native copper oxide, modeled as Cu2O(100) with 5.6 bridging OH groups per nm², versus amorphous SiO2 with 4.1 OH groups per nm², initial uptake of MoCl5 after the inhibitor butylphosphonic acid (100 Pa; a full layer wherever it stays), precursor pressure of 10 Pa; transition-state theory on r2SCAN+rVV10 (no better than guessing on published processes) (remark: this method missed its lab check on sticking probabilities; first steps on ideal surfaces, not a film's selectivity; one patch of a glass that a learned potential made; the slab has a lower form; this approach missed its lab check on selectivity; uptake on SiO2 is rough; uptake on oxidised Cu may be too low); log₁₀ of the uptake-rate ratio of oxidized Cu to SiO2 at 250 °C: -36.2; log₁₀ of the uptake-rate ratio of oxidized Cu to SiO2 at 400 °C: -27.9; log₁₀ of the uptake-rate ratio of oxidized Cu to SiO2 at 550 °C: -22.7